DFT results

We ran r²SCAN+rVV10 on AlCl3 adsorbed on α-cristobalite SiO2(101) with 4.9 Cl per nm² (coverage 0.61 per nm², intact) and found that its deformation energy of the surface is 0.12 eV, its deformation energy of the adsorbate is 0.17 eV, its interaction energy of the deformed adsorbate and surface is -0.90 eV, its nonlocal dispersion term of the adsorption energy is -0.29 eV, its zero-point energy change on adsorption is 0.02 eV and its highest harmonic wavenumber of the adsorbate is 593 cm-1.